DFT results

GGA-PBEsol run on VMnAl2 intermetallic (P4/mmm, tetragonal) finished: magnetic moment per atom = 0.56 μ_B/atom